Computed values

Compound  Space group  Method  Reflectance at a wavelength of 450 nm [%]  Reflectance at a wavelength of 550 nm [%]  Reflectance at a wavelength of 633 nm [%]  Reflectance at a wavelength of 650 nm [%]
Sc₃RuC₄  #71  r2SCAN  43  43  46  47
Sr₄Cu  #221  r2SCAN  44  71  69  69
Sr₂Pd₄InSn₃  #115  r2SCAN  45  68  73  73
Mg₄Au₂In₅  #10  r2SCAN  81  82  85  85
La₄Rh₇Ga₆  #229  r2SCAN  52  48  47  49
SrIr₄In₆  #121  r2SCAN  38  41  44  45
ScHfRh₂  #123  r2SCAN  31  35  49  51
YSc₂Ni₄Ge₄  #71  r2SCAN  49  48  50  50